First-principles data

- amorphous In-Zn oxide (In:Zn = 2:1), O atom (bonded to 1 In and 2 Zn; 2.08 Å from the defect) at an O vacancy (charge 0; the missing O was bonded to 2 In and 1 Zn; nearest metals In at 1.5 Å, In at 1.9 Å, Zn at 2.1 Å, Zn at 3.6 Å and In at 3.6 Å): r²SCAN (remark: not checked against measurements; a learned potential made the glass; includes a lasting rearrangement of the glass; with the core hole its sign may differ) O 1s BE shift (initial state only) vs. mean O BE of the defect-free film -0.29 eV, O 1s binding energy shift without final-state effects, relative to the same atom in the absence of the defect -0.03 eV
- reaction SiH3CH3* → SiH2CH3* + H* on Co/Si-terminated CoSi(100) precovered with 1.9 (Cp) per nm², 1.56 nm² cell: r2SCAN+rVV10//rev-vdW-DF2 (remark: the same calculation in rev-vdW-DF2 missed its lab check on clean surfaces' barriers; the slab's lower magnetic state isn't used) reverse barrier height, Eb,rev, from products at infinite separation on the surface 0.57 eV, apparent activation energy relative to the gas-phase reactant -1.28 eV
- ZrO2 (polar orthorhombic, No. 29) doped with Y and Mo on 6.25% and 3.12% of the cation sites respectively, stress-free, one quasi-random Zr29Y2MoO64 cell, single domain, axis 1 the long one and 3 along the polarization as counted from fluorite: LDA (remark: not checked against measurements) piezoelectric charge coefficient (d33) -3.7 pm/V, piezoelectric charge coefficient (d31) -1.4 pm/V, piezoelectric charge coefficient (d32) -3.0 pm/V, piezoelectric charge coefficient (d15) -2.1 pm/V, piezoelectric charge coefficient (d24) 9.9 pm/V, effective thin-film piezoelectric constant d33,f, clamped in plane, along c -5.22 pm/V
- Q³ α-cristobalite SiO2(101) surface (4.9 SiOH nm⁻²), band of the rock of CH3 bonded to N (mixed with the bend of NH bonded to Hf and N; the lower in wavenumber of 2 such; one mode per cell) at the reacting site after the step O-HfCl3* + Me2NNH2 → O-HfCl2(NHNMe2)* + HCl (earlier: HfCl4 binds at O-H and loses Cl as HCl), 1.6 nm² cell: GGA-PBEsol (remark: not checked against measurements; the product may have lower forms) infrared intensity I⊥ (per cell, field perpendicular to the surface plane) 0.0 km/mol
- interstitial H in amorphous In-Ge oxide (In:Ge = 5:1), charge -1, with H bonded to In at 1.88 Å, In at 1.95 Å, and 2.45 Å from the nearest O: r²SCAN (remark: a learned potential made the glass; this method's wavenumbers just missed their lab check) harmonic ν_max of H 1372 cm-1, Bader charge of H -0.44 e
- diamond(111), with one H on each top C atom, ordered monolayer of the alkene C12H7F17 (C-H* + R-CH=CH2 → C-CH2CH2R*, R = 1H,1H,2H,2H-perfluorodecyl), 3.65 molecules per nm², 2 per cell: optB88-vdW on rev-vdW-DF2 geometries (remark: this kind of calculation missed its lab check; such changes were mostly too negative) work function shift relative to the uncoated surface, from the vacuum potential step in the absence of band bending 1.21 eV
- amorphous indium gallium zinc oxide with an atomic ratio of In:Ga:Zn = 1:2:1, Ga atom (bonded to 4 O; 2.77 Å from the defect) at an O vacancy holding two H (charge +2; as one H on metal and a hydroxyl; the missing O was bonded to 2 Ga and 1 Zn; nearest metals Ga at 1.6 Å, Zn at 2.7 Å, Ga at 2.8 Å, Ga at 2.8 Å and Ga at 3.1 Å): LAK on r2SCAN geometries (remark: such values missed their lab check; a learned potential made the glass) ⁷¹Ga QCC (C_Q) 28.1 MHz
- wurtzite gallium nitride (space group P6_3mc), aluminum-on-gallium substitution adjacent to a beryllium-on-gallium substitution, charge 0, spin 1/2, about Cs symmetry, nucleus: N with 1 Al at 1.90 Å and 3 Ga at 1.96 Å, 2.91 Å from the atom with the most spin: r2SCAN on HSE06 geometries quadrupolar coupling constant CQ for nitrogen-14 -0.75 MHz, site spin magnetisation (Voronoi-cell integration) 0.046 electrons
- In-Ga-O in the amorphous phase (In:Ga at. ratio 1:5), O atom (bonded to 1 In and 2 Ga; 3.13 Å from the defect) at interstitial H (charge -1; as a hydroxyl; nearest metals Ga at 2.5 Å, In at 2.7 Å, Ga at 2.7 Å, Ga at 2.9 Å and Ga at 2.9 Å): r²SCAN (remark: such values missed their lab check; a learned potential made the glass; metals trap two of the electrons, and in HSE06 such forms are almost never as stable as charge +1) C_Q (e²qQ/h) of ¹⁷O 5.15 MHz, quadrupolar asymmetry parameter ηQ 0.29
- layer of Si adatoms on the (100) surface of Rh, 1.16 nm² cell: rev-vdW-DF2 (remark: at best metastable in rev-vdW-DF2) mean reaction energy per adsorbate for forming the adlayer from SiH4(g) and H2(g), at 16.3 nm⁻² -1.18 eV
- gaseous Y(NHMe)3, name: tris(methylamido)yttrium: PBE0-D3(BJ)//ωB97X-D3(BJ) (remark: not checked against measurements) VIE 7.27 eV, adiabatic ionisation energy 7.15 eV, adiabatic electron affinity Eea 0.32 eV, VDE (anion) 0.62 eV
- zinc-blende gallium arsenide, silicon-on-gallium substitution adjacent to a gallium vacancy, charge -1, spin 1/2, about C1 symmetry, nucleus: As with 4 Ga at 2.45 to 2.48 Å, 4.08 Å from the atom with the most spin: HSE (remark: the isotropic part lacks core polarization; in a test radical the isotropic part was over 25% off the all-electron value) isotropic part of the ⁷⁵As hyperfine interaction 19.1 MHz, ⁷⁵As dipolar hyperfine coupling A_dip (A∥ = A_iso + 2A_dip) 16.9 MHz
- tin-doped o-Hf0.5Zr0.5O2 (Pbcn), dopant content 6.25% of cation sites, clamped to the polar phase's (001) plane at 0% biaxial strain, in its own lowest orientation, one quasi-random Hf15Zr15Sn2O64 cell: r2SCAN+rVV10 (remark: not checked against measurements) minimum pseudocubic lattice parameter 5.036 Å, intermediate pseudocubic lattice constant 5.255 Å, max(apc, bpc, cpc) 5.600 Å
- In-Zn-O in the amorphous phase (In:Zn at. ratio 1:1), O atom (bonded to 4 Zn at 1.94 to 2.03 Å), defect-free, quenched sample 6: r2SCAN with semicore states (remark: such values missed their lab check; a learned potential made the glass) C_Q (e²qQ/h) of ¹⁷O 2.82 MHz
- SiH(NMe2)3 adsorbed on fluorinated anatase TiO2(101), with 5.2 terminal F and 5.2 bridging F per nm², coverage 0.86 per nm², intact: r2SCAN+rVV10 (remark: the gap nearly closes, so it's sensitive to the cell and method; at best metastable, as a reacted form is lower in r2SCAN+rVV10) surface deformation energy 0.25 eV, adsorbate deformation energy 0.12 eV, interaction energy (E_int) of the distorted fragments, adsorbate and surface -1.43 eV, nonlocal correlation contribution to the adsorption energy (dispersion) -0.48 eV
- rock-salt lead selenide, lanthanum-on-lead substitution, with the pure elements as reservoirs: rev-vdW-DF2 with HSE06 band edges (remark: not checked against measurements) defect formation energy at mid-gap -3.62 eV, thermodynamically stable charge state at EF = E_VBM + Eg/2 1 e
- amorphous indium gallium zinc oxide with an atomic ratio of In:Ga:Zn = 2:3:1, O atom (bonded to 2 Ga and 1 Zn; 1.90 Å from the defect) at interstitial H (charge +1; as a hydroxyl; nearest metals Zn at 2.5 Å, Ga at 2.6 Å, In at 2.6 Å, In at 2.7 Å and In at 2.7 Å): r²SCAN (remark: not checked against measurements; a learned potential made the glass; without the cell's charged background, about 0.2 eV higher per unit of positive charge; with the core hole its sign may differ) O 1s BE shift (initial state only) vs. mean O BE of the defect-free film -0.42 eV, O 1s binding energy shift without final-state effects, relative to the same atom in the absence of the defect 0.10 eV
- intermetallic OsAl (space group Pm-3m), unsupported Ø 0.48 nm nanowire with [100] axial orientation, made, 4 atoms per repeat, as Al2Os2, 300 K, current along the wire: r²SCAN (remark: not checked against measurements; a lower magnetic state may have been missed) Sharvin conductance at a Fermi-level offset of -0.2 eV 5.23 G₀, Sharvin conductance at a Fermi-level offset of -0.1 eV 4.19 G₀, Sharvin conductance at a Fermi-level offset of +0.1 eV 3.99 G₀, Sharvin conductance at a Fermi-level offset of +0.2 eV 3.75 G₀
- bare Ag(111) surface, band of the antisymmetric deformation of CH3 bonded to N (mixed with the antisymmetric deformation of CH3 bonded to Si; the lower in wavenumber of 2 such; 2 modes per cell) at the reacting site after the step SiMe3(NMe2) → SiMe3* + NMe2*, 1.2 nm² cell: r2SCAN+rVV10 (remark: the product may have lower forms) proportion of the band due to the named motion 62 %
- aqueous silicon–hydrogen bond oxidation in the Si(SiH3)3–H cluster model of Si with H2O2 as the oxidizer, 2 further explicit waters, etchant at 1 mol/L, an alternative to the lowest path found, one-step oxidation: ωB97M-V/C-PCM//B3LYP-D4 (remark: this method missed its lab check; a closed shell was kept, though an open one is lower; probably too high, as this functional overestimates saddles with a long O-O bond) activation free energy at 25 °C (largest rise from the reactants or any earlier minimum) 180.2 kJ mol⁻¹
- reaction Ni(tmeda)Cl2* → Ni(CH3N(CH2)CH2CH2N(CH3)CH3)Cl2* + H* on Al/Ni-terminated NiAl(110) precovered with 11.0 H per nm², 1.64 nm² cell, tmeda: tetramethylethylenediamine: harmonic transition-state theory on r2SCAN+rVV10//rev-vdW-DF2 (remark: the same calculation in rev-vdW-DF2 missed its lab check on clean surfaces' barriers; any barrier to entering the layer is left out; may be too fast, as any rise to the separated fragments isn't counted; may be bound too weakly, as this method favours another spin) log10 of the reactive sticking coefficient at 300 °C, neglecting site blocking by the layer -5.0
- amorphous Ga-Zn oxide (Ga:Zn = 1:2), Zn atom (bonded to 4 O; 3.00 Å from the defect) at an O vacancy (charge +2; the missing O was bonded to 1 Ga and 2 Zn; nearest metals Ga at 1.9 Å, Zn at 2.6 Å, Zn at 3.0 Å, Ga at 3.0 Å and Zn at 3.6 Å): r²SCAN (remark: not checked against measurements; a learned potential made the glass; without the cell's charged background, about 0.2 eV higher per unit of positive charge; with the core hole its sign may differ) Zn 1s BE shift (initial state only) vs. mean Zn BE of the defect-free film -0.14 eV, Zn 1s binding energy shift without final-state effects, relative to the same atom in the absence of the defect -0.05 eV
- otherwise H-covered Si(110), band of the rock of SiH3 bonded to Si (mixed with the motion of the slab's own bonds; 2 modes per cell) at the reacting site after the step SiH3CH3(g) → SiH3* + CH3* (at two bonded surface atoms (bare Si and bare Si)), 1.3 nm² cell: rev-vdW-DF2 (remark: not checked against measurements; the product may have lower forms) infrared intensity I⊥ (per cell, field perpendicular to the surface plane) 1.0 km/mol
- zinc-blende gallium phosphide (space group F-43m), copper-on-gallium substitution, net spin 2 μB at charge 0 and 1 μB at charge -1: HSE06 + one-dimensional multiphonon theory (remark: the carrier changes its orbital on the way; from an extrapolated curve; other routes probably dominate; such values missed their lab check badly, and real capture can be far faster) σp (direct multiphonon, 300 K, q = -1) 9.1e-15 cm², σp (direct multiphonon, 150 K, q = -1) 4.8e-15 cm², σp (direct multiphonon, 450 K, q = -1) 1.5e-14 cm², direct multiphonon hole capture coefficient at 300 K for the defect in charge state -1 1.3e-07 cm³/s, apparent activation energy Eσ for hole capture at charge -1, from the cross-section near 300 K 0.03 eV
- stibnite Sb2S3 (space group Pnma), Zr on Sb's site, on the 4c site with 5 S neighbours at a mean 2.70 Å: DD-RSH-CAM nearest-neighbour distance dNN of Zr (neighbour: S), charge +1 2.59 Å, magnitude of the Zr displacement from its lattice site for defect charge +1 0.32 Å, nearest-neighbour distance dNN of Zr (neighbour: S), charge -1 2.59 Å, magnitude of the Zr displacement from its lattice site for defect charge -1 0.34 Å
- TaSi2 (space group P6222), Cl trapped at a vacancy of Si: r2SCAN+rVV10 on rescaled r2SCAN geometries (remark: not checked against measurements) log10 of the vacancy concentration per host atom required to trap 50% of the Cl at 100 °C -79.7, log10 of the vacancy concentration per host atom required to trap 50% of the Cl at 400 °C -44.2, log10 of the vacancy concentration per host atom required to trap 50% of the Cl at 800 °C -27.7
- tantalum nitride (TaN) (space group P-62m), V_N–S complex, S next to 5 Ta and 2 N: r²SCAN Bader charge on S -1.30 e, volume of the S atom's Bader basin 15.0 Å^3
- cubic Y2O3 (space group Ia-3), vacancy of O next to a vacancy of Y, charge -2, spin 1/2, on the Y site with 6 O at a mean 2.28 Å, about C1 symmetry, nucleus: O with 4 Y at 2.25 to 2.30 Å, 6.26 Å from the atom with the most spin: HSE isotropic ¹⁷O hyperfine constant A_iso -9.89 MHz, anisotropic ¹⁷O hyperfine coupling constant b (A∥ = a + 2b) -1.61 MHz, ¹⁷O CQ -0.80 MHz, electric field gradient asymmetry parameter 0.81, site spin magnetisation (Voronoi-cell integration) 0.011 electrons, Ns↑ − Ns↓ in the atom's PAW sphere 0.001 electrons
- tin monoxide (SnO) (space group P4/nmm), litharge structure, in tension along [001], other stresses relaxed: rev-vdW-DF2 true axial stress σt under 1% tensile strain 0.28 GPa, true axial stress σt under 2.5% tensile strain 0.64 GPa, true axial stress σt under 5% tensile strain 1.08 GPa, true axial stress σt under 7.5% tensile strain 1.36 GPa, true axial stress σt under 8.1% tensile strain 1.43 GPa, true axial stress σt under 8.8% tensile strain 1.48 GPa
- aluminum nitride (AlN) (space group P6_3mc), ordered alloy with Y substituting for 1 of 4 Al atoms, wurtzite structure, neutral Al3YN4 cell of symmetry P3m1, Y fills whole (0001) planes, in shear on (10-10) along [-12-10], other stresses relaxed: GGA-PBEsol (remark: the cell distorts with no load, and only one orientation of that was followed; a plane has slipped, so the cell is no longer wurtzite) shear stress (true) at 21% applied shear strain 12.9 GPa, shear stress (true) at 22.8% applied shear strain 12.7 GPa, shear stress (true) at 24.5% applied shear strain 12.3 GPa
- hydroxylated monoclinic HfO2(-111), with 2.3 terminal OH, 2.3 bridging OH and 2.3 H2O per nm², C atom (bonded to 3 H and O) of intact adsorbed MeOH, coverage 0.76 per nm²: r2SCAN ΔSCF on r2SCAN+rVV10 geometries (remark: not checked against measurements) C 1s binding energy shift relative to C bonded to 3 H and O in gas-phase methanol -0.49 eV, initial-state part of the C 1s shift (relative to C bonded to 3 H and O in gaseous MeOH) 0.91 eV, final-state (screening) part of the C 1s shift (relative to C bonded to 3 H and O in gaseous MeOH) -1.40 eV
- non-crystalline MgAl2O4, reaction Al-O + HF → Al-F + H-O of one molecule with one Al-O bond, at one 1.73 Å bond picked as typical, with the attacked Al bonded to 4 O, and the leaving O to 2 Al and 2 Mg at angles of 118°, 127° and 130° to the bond: r2SCAN+rVV10 (remark: this method missed its lab check on reaction energies; a learned potential made the glass; other bonds change too; the search is unsure in glasses with a metal; the molecule falls apart with no barrier; the attacked bond doesn't fully break) free energy change of the reaction at 25 °C with every gaseous species at 1 bar -0.04 eV, free energy change of the reaction at 400 °C with every gaseous species at 1 bar 0.54 eV, free energy change of the reaction at 900 °C with every gaseous species at 1 bar 1.30 eV